Calculated properties

DFT-HSE06 predicts that orthorhombic hafnium vanadium oxide HfV₂O₆ [Pbcn, no. 60] has an energy of formation of -2.92 eV/atom.